First-principles data

According to MS2, PdCo3 in P-6m2 has a mean density of states in a window of roughly ±0.2 eV centred on EF of 0.603 states/eV per atom, a mean magnitude of the group velocity on the Fermi surface of 4.423 10⁵ m/s, a degree of spin polarisation around EF of -45.71 % and a maximum site-projected spin moment of 1.889 μ_B.

According to DFT-r2SCAN, FePt3Mg2 in P4/mmm has a ρ_calc of 12.66 g cm⁻³, an average nearest-neighbor distance of 2.686 Å, a length of lattice vector a of 3.199 Å, a length of lattice vector c of 8.837 Å and an avg. NN distance at the Mg site (14 neighbors) of 2.891 Å.